- 4H-ZnS in P63mc, -3% biaxial strain in the (0001) plane: DFT-PBE lattice constant a 3.733 Å, lattice parameter c 12.82 Å, density 4.183 g/cm^3, average nearest-neighbor distance 2.320 Å, minimum first-shell distance around Zn 2.320 Å, d<sub>max</sub> from Zn to its first coordination shell 2.348 Å [lab value: unstrained ZnS (4H, P63mc): a = 3.81, c = 12.45 Å; unstrained ZnS (phase not stated): density = 4.079 g/cm³ (300 K)]